Calculated properties

[MACE-MPA-0 (machine-learned potential)] CuAgPdO4 (space group Imma, No. 74): minimum optical phonon frequency ω_min at the Γ point (imaginary modes negative) = 57.16 cm⁻¹